Calculated properties

vdW-DF-cx predicts that SnSc2Te4 (R-3m) has a volume of 31.8 Å³ per atom.